DFT results

1. ZrO2:Ca (Pca2₁, 3.12% cation-site substitution, 1.56% of O sites vacant for charge balance), film orientation (111), biaxial strain -3%, alloy model: one Zr31CaO63 SQS, domain state: single, tensor axes: 1 = long axis, 3 = P direction from the fluorite reference: r2SCAN meta-GGA (remark: not checked against measurements) piezoelectric constant e33 -2.45 C/m², piezoelectric constant e31 -0.95 C/m², piezoelectric constant e32 -2.45 C/m², piezoelectric constant e15 -0.10 C/m², piezoelectric constant e24 0.79 C/m²
2. OH-terminated α-cristobalite SiO2(101) with 4.9 single Si-OH groups per nm², band of the O-H stretch of OH bonded to two Hf (one mode per cell) at the reacting site after the step Hf-O-H* + HfCl4 → Hf-O-HfCl3* + HCl (earlier: HfCl4 binds at O-H and loses Cl as HCl, then H2O replaces the grafted group's Cl with OH, releasing HCl (three times)), 1.6 nm² supercell: rev-vdW-DF2 (remark: such values missed their lab check in r2SCAN+rVV10; the product may have lower forms) harmonic wavenumber 3669 cm-1
3. borosilicate glass (Si30B8O72 model, Si:B = 15:4), reaction B-O + H2O → B-OH + H-O of one molecule with one B-O bond, mean value for 3 representative bonds: rev-vdW-DF2 on r2SCAN+rVV10 geometries (remark: barely checked against measurements; the glass is a bond-switching model; probably about 0.2 eV too low, to judge by coupled cluster on molecules) transition-state energy (relative to the free gas and the empty glass) 0.72 eV, activation barrier (from the molecule's lowest state beside the bond) 1.18 eV
4. grain-boundary S in fcc Cu (Σ17 symmetric tilt, (410) plane, [001] axis), one solute per 0.79 nm² of boundary area: r2SCAN meta-GGA (remark: this method missed its lab check) segregation energy from a substitutional site in bulk Cu (negative if bound) (most stable site) -1.04 eV
5. Co(iPr-dad)2 adsorbed on Co/Si-terminated CoSi(100), iPr-dad: 1,4-diisopropyl-1,4-diazabutadiene: optB88-vdW//rev-vdW-DF2 (remark: the same calculation in rev-vdW-DF2 missed its lab check on binding energies; an adsorbed state has a lower form, perhaps behind a barrier) harmonic free energy of adsorption at 10 Pa (200 °C) -0.46 eV, harmonic free energy of adsorption at 10 Pa (300 °C) -0.08 eV, harmonic free energy of adsorption at 10 Pa (400 °C) 0.30 eV
6. Al3Y in P63/mmc: RPBE + defect scattering theory (remark: not checked against measurements; this defect holds the excess only below a site fraction of about 1e-08 at 400 °C) residual resistivity per at.% of excess Y (dilute limit, with Al vacancy as the compensating defect) 155 μΩ cm
7. clean (100) face of TiN versus amorphous Si3N4 carrying 4.3 NH2 and 4.3 NH groups per square nanometer, initial uptake of tricarbonyl(2,3-dimethylbutadiene)ruthenium after the inhibitor acetic acid (100 Pa; a full layer wherever it stays), 10 Pa precursor partial pressure: transition-state theory on r2SCAN+rVV10 (no better than guessing on published processes) (remark: this method missed its lab check on sticking probabilities; first steps on ideal surfaces, not a film's selectivity; one patch of a glass that a learned potential made; the slab has a lower form; this approach missed its lab check on selectivity; uptake on Si3N4 may be too low; uptake on TiN(100) may be too low) log10 of the uptake rate on TiN(100) over that on Si3N4 (150 °C) -21.3, log10 of the uptake rate on TiN(100) over that on Si3N4 (250 °C) -17.1, log10 of the uptake rate on TiN(100) over that on Si3N4 (350 °C) -14.0
8. Mo3Si in Pm-3n, free-standing 0.46 nm thick (111) film, 7 atomic layers, both faces Si-terminated: r2SCAN meta-GGA (remark: not checked against measurements) excess energy over the bulk crystal (0 K, surplus atoms referred to diamond Si) 1.087 eV/atom, excess energy per nominal surface area (0 K, surplus atoms referred to diamond Si) 2.73 J/m²
9. surface reaction CH3NC(CH3)(O)NCH3_ads → CH3NC(CH3)O_ads + CH3N_ads over Ru(10-15): harmonic transition-state theory on optB88-vdW//rev-vdW-DF2 (remark: the same calculation in rev-vdW-DF2 missed its lab check on barriers) log10 of the forward rate constant in s⁻¹ (200 °C) 9.2, log10 of the forward rate constant in s⁻¹ (300 °C) 10.1, log10 of the forward rate constant in s⁻¹ (400 °C) 10.7, log10 of the backward rate constant in s⁻¹ (300 °C, per site at unit coverages) -5.7
10. a shorted capacitor of tetragonal (P4mm) PbTiO3 (001) between Pd(001) electrodes, 16 cation planes thick, ending in TiO2 below and PbO above, fcc Pd strained to fit the film, abrupt single-domain model, polarized toward the top interface, planes counted from the interface that the polarization points away from: r2SCAN+rVV10 (remark: not checked against measurements) out-of-plane polar cation-anion offset in cation plane 13 0.31 Å, out-of-plane polar cation-anion offset in cation plane 14 0.43 Å, out-of-plane polar cation-anion offset in cation plane 15 0.32 Å, out-of-plane polar cation-anion offset in cation plane 16 0.43 Å
11. gaseous WOS, name: oxosulfidotungsten: ωB97X-D3(BJ) (remark: a ground state's spin is unsure) zero-point energy 0.118 eV
12. WF2* → WF* + F* on W(110): rev-vdW-DF2 W-F distance in the transition state (breaking bond) 2.59 Å, magnitude of the transition state's imaginary frequency (rigid slab) 108 cm-1, net Bader charge on the adsorbate in the transition state -0.63 e, zero-point correction to the forward barrier -0.02 eV
13. gas-phase reaction CuCl(NMe3) → CuCl + NMe3: ωB97M-V//PBE0-D3(BJ) (remark: this method missed its lab check; unsure, as CCSD(T) disagrees) bond dissociation enthalpy at 298 K 173.2 kJ/mol, Gibbs energy of reaction at 298 K and 1 bar 128 kJ/mol, Gibbs energy of reaction at 500 K and 1 bar 95 kJ/mol, Gibbs energy of reaction at 700 K and 1 bar 64 kJ/mol
14. gaseous As(NHMe)2, name: bis(methylamido)arsenic: ωB97M-V//ωB97X-D3(BJ) (remark: not checked against measurements) adiabatic electron affinity 0.81 eV
15. Cl-passivated Si(111), reaction GeH4(g) + Cl* → GeH3* + HCl(g) (exchange with a surface group; the two bonds swap partners) at a surface Si atom, 1.15 nm² surface cell: HSE06-D3(BJ)//r2SCAN+rVV10 (remark: not checked against measurements) activation barrier (from the adsorbed state) 3.16 eV, transition-state energy (relative to the separated reactants) 2.98 eV, reverse barrier (from the adsorbed products) 2.79 eV, overall barrier (largest rise from any state to a later one, desorption included) 3.16 eV
16. gas-phase dissociative electron attachment e⁻ + GeF(dmamp) → Ge(dmamp)⁻ (rearranged) + F, dmamp: 1-dimethylamino-2-methyl-2-propoxo: B2GP-PLYP-D3(BJ)//ωB97X-D3(BJ) (remark: not checked against measurements) thermochemical threshold energy at 0 K 5.66 eV
17. pseudomorphic Ti on clean TiC(100): RPBE (remark: the same calculation in r2SCAN+rVV10 missed its lab check on wetting) energy per atom to add monolayer 1 from the unstrained bulk metal (negative if it wets) 0.17 eV, energy per atom to add monolayer 2 from the unstrained bulk metal -0.32 eV, energy per atom to add monolayer 3 from the unstrained bulk metal 0.17 eV, change in surface energy from the first monolayer, against the bulk metal 0.28 J/m², binding energy per atom of the first monolayer against free atoms (positive if bound) 4.65 eV
18. an isolated pair of neutral O and Mn atoms, lowest electronic state found, spin-unrestricted: scalar-relativistic Hartree-Fock (remark: unlike r2SCAN's) net number of unpaired spins (0.8 Å apart) 3, net number of unpaired spins (0.9 Å apart) 3, net number of unpaired spins (1 Å apart) 3, net number of unpaired spins (1.1 Å apart) 5
19. N interstitial inside the layer of free-standing monolayer 2H-MoTe2: r2SCAN+rVV10 + spin-orbit coupling (remark: such values missed their lab check) transition level above valence band (-1/-2) 1.55 eV, transition level below conduction band (-1/-2) -0.51 eV, transition level relative to the vacuum level (-1/-2) -3.40 eV
20. Hf0.5Zr0.5O2:Gd (Pca2₁, 6.25% cation-site substitution, 1.56% of O sites vacant for charge balance), film orientation (111), biaxial strain -3%, alloy model: one Hf15Zr15Gd2O63 SQS, domain state: single, tensor axes: 1 = long axis, 3 = P direction from the fluorite reference: r2SCAN meta-GGA (remark: not checked against measurements) piezoelectric constant d33,f of a clamped film (along its normal) -6.45 pm/V
21. beta-silicon nitride, nearest-neighbor B_{Si}–B_{Si} pair, charge -1, spin 1/2, about Cs symmetry, nucleus: Si with 4 N at 1.73 to 1.76 Å, 3.28 Å from the atom with the most spin, mean of 4 alike: DD-PBE0 on HSE06 geometries net spin on the atom (in its Voronoi cell) 0.000 electrons
22. the gas-phase reaction BCl2(NSi2H6) → BCl2 + NSi2H6, NSi2H6: disilylamido: a collision-limit estimate on CCSD(T)//PBE0-D3(BJ) (remark: not checked against measurements) log10 of an upper bound on the high-pressure rate constant in s⁻¹ (200 °C) -42.4, log10 of an upper bound on the high-pressure rate constant in s⁻¹ (300 °C) -31.5, log10 of an upper bound on the high-pressure rate constant in s⁻¹ (400 °C) -23.8
23. bare a-HfO2, reaction SiMe3(NMe2) → SiMe3* + NMe2* (dissociative adsorption), 1.19 nm² surface cell: rev-vdW-DF2//r2SCAN+rVV10 (remark: not checked against measurements; one patch of a glass that a learned potential made) adsorption energy before reaction (negative if bound) -1.51 eV, reaction energy (from the separated reactants to the product) -2.04 eV, reaction energy (from the separated reactants to the product, at the best site found) -2.34 eV
24. pristine Pt(111), reaction Mo(PhEt)2 → C16H19Mo* + H* (by C-H scission; Mo(PhEt)2 = bis(ethylbenzene)molybdenum), surface cell area 1.07 nm², p = 10 Pa: transition-state theory on optB88-vdW//r2SCAN+rVV10 (remark: r2SCAN+rVV10 missed its lab check on sticking probabilities; crowded by its periodic images; its electronic state is in doubt; with estimated vibrations) log10 of the reverse rate constant in s⁻¹ (250 °C) 3.3